Task: estimate the HISS result for Ga4NP2Sb [P3m1] (+2% uniaxial strain along [1-100]).
Answer: DOS near E_F (about ±0.2 eV) 0.063 states/eV per atom, strain energy E_s 0.071 meV/atom and tension-positive uniaxial stress -1.443 GPa